Calculated properties

According to LDA (VWN), tetragonal Ti$_3$NbW$_2$Al$_2$ [I4mm, #107] has an electronic DOS in a window of about ±0.4 eV centered on the Fermi energy of 0.633 states/eV per atom.
According to MACE-MPA-0 (machine-learned potential), orthorhombic CaCuAg [Imma, #74] (remark: without LO-TO splitting) has a highest-frequency Γ mode without LO–TO splitting of 174 1/cm.
At the BLYP level, AlAsO4 [F-43m] (remark: doubtful) shows a directional harmonic mean hole mass ⟨1/m$_h$*⟩⁻¹ of 1.854 m₀.
At the AM05 level, pyrite-type magnesium peroxide (under biaxial strain of -1% in the (001) plane) shows an energy difference ΔE with respect to the unstrained lattice of 1.711 meV atom⁻¹ and a mean biaxial stress (tension positive) of -2.869 GPa.
According to DFT (PBEsol), tetragonal MgBe$_2$ZnSe$_4$ [P$\bar{4}$2m, #111] has an E$_{form}$ of -0.82 eV per atom.
At the EV93 level, InGa2Al3Sb6 [P3m1] shows a directional harmonic mean hole mass ⟨1/m$_h$*⟩⁻¹ of 0.147 m₀.
According to PET-OMat-S (machine-learned potential), InAl4P5 [R3m] has an E$_{form}$ of -0.53 eV per atom.
According to DFT-LDA, orthorhombic CoNi$_4$ [Immm, #71] has a magnetic moment of 0.81 μB/atom.